Simulation summary

| compound | case | functional | remark | result |
|---|---|---|---|---|
| Al(CH3CH(CH2)CH3)2(Me-amd) adsorbed on Al/Ru-terminated RuAl(110) | Me-amd: N,N'-dimethylacetamidinate | detailed balance with unit sticking on optB88-vdW//rev-vdW-DF2 | the same calculation in rev-vdW-DF2 missed its lab check on binding energies | log10 of the desorption rate constant in s⁻¹ (200 °C) -6.0; log10 of the desorption rate constant in s⁻¹ (300 °C) -1.2; log10 of the desorption rate constant in s⁻¹ (400 °C) 2.3 |
| Al(C2H5)Cl2* on Al-terminated Ni2Al3(10-11) | - | detailed balance with unit sticking on rev-vdW-DF2 | this method missed its lab check on binding energies | log10 of the desorption rate constant in s⁻¹ (200 °C) -7.4; log10 of the desorption rate constant in s⁻¹ (300 °C) -3.1; log10 of the desorption rate constant in s⁻¹ (400 °C) -0.1 |
| Al(CH3CH(CH2)CH3)Cl2 adsorbed on Al/Cu-terminated η2-CuAl(001) (axes b < c < a) | - | detailed balance with unit sticking on optB88-vdW//rev-vdW-DF2 | the same calculation in rev-vdW-DF2 missed its lab check on binding energies | log10 of the desorption rate constant in s⁻¹ (200 °C) -6.1; log10 of the desorption rate constant in s⁻¹ (300 °C) -1.9; log10 of the desorption rate constant in s⁻¹ (400 °C) 1.0 |
| CH3I adsorbed on a Si-terminated ZrSi2(021) slab (axes c < a < b) | - | detailed balance with unit sticking on rev-vdW-DF2 | this method missed its lab check on binding energies | log10 of the desorption rate constant in s⁻¹ (200 °C) 8.0; log10 of the desorption rate constant in s⁻¹ (300 °C) 9.2; log10 of the desorption rate constant in s⁻¹ (400 °C) 10.0 |
| C2H6 on Al/Cu-terminated θ-CuAl2(101) | - | detailed balance with unit sticking on optB88-vdW//rev-vdW-DF2 | the same calculation in rev-vdW-DF2 missed its lab check on binding energies | log10 of the desorption rate constant in s⁻¹ (200 °C) 11.4; log10 of the desorption rate constant in s⁻¹ (300 °C) 11.7; log10 of the desorption rate constant in s⁻¹ (400 °C) 11.8 |
| Al(Me-amd)Cl2 adsorbed on Al/Co-terminated CoAl(110) | Me-amd: N,N'-dimethylacetamidinate | detailed balance with unit sticking on r2SCAN+rVV10//rev-vdW-DF2 | the same calculation in rev-vdW-DF2 missed its lab check on binding energies; the slab's lower magnetic state isn't used | log10 of the desorption rate constant in s⁻¹ (300 °C) 0.0 |
| cyclic surface species [CH2CH2CH2CH2CH2] on the Al termination of NiAl(100) | - | detailed balance with unit sticking on r2SCAN+rVV10//rev-vdW-DF2 | the same calculation in rev-vdW-DF2 missed its lab check on binding energies | log10 of the desorption rate constant in s⁻¹ (200 °C) 11.7; log10 of the desorption rate constant in s⁻¹ (300 °C) 12.3; log10 of the desorption rate constant in s⁻¹ (400 °C) 12.7 |
| Rh(acac)(cod) adsorbed on Rh(211) | acac: acetylacetonate, cod: 1,5-cyclooctadiene | detailed balance with unit sticking on r2SCAN+rVV10//rev-vdW-DF2 | the same calculation in rev-vdW-DF2 missed its lab check on binding energies; the slab's lower magnetic state isn't used | log10 of the desorption rate constant in s⁻¹ (200 °C) -26.8; log10 of the desorption rate constant in s⁻¹ (300 °C) -18.8; log10 of the desorption rate constant in s⁻¹ (400 °C) -13.2 |
| CH2NH adsorbed on Al-terminated D023-ZrAl3(110) | - | detailed balance with unit sticking on RPBE//rev-vdW-DF2 | the same calculation in rev-vdW-DF2 missed its lab check on binding energies | log10 of the desorption rate constant in s⁻¹ (200 °C) 6.9; log10 of the desorption rate constant in s⁻¹ (300 °C) 8.8; log10 of the desorption rate constant in s⁻¹ (400 °C) 10.1 |
| Si/Ti-terminated Ti5Si3(0001) with adsorbed HI | - | detailed balance with unit sticking on r2SCAN+rVV10//rev-vdW-DF2 | the same calculation in rev-vdW-DF2 missed its lab check on binding energies; run without spin, with rev-vdW-DF2's change with spin added; the program warned about an electronic state; some starts fell apart, so it may be short-lived | log10 of the desorption rate constant in s⁻¹ (200 °C) 6.1; log10 of the desorption rate constant in s⁻¹ (300 °C) 7.6; log10 of the desorption rate constant in s⁻¹ (400 °C) 8.7 |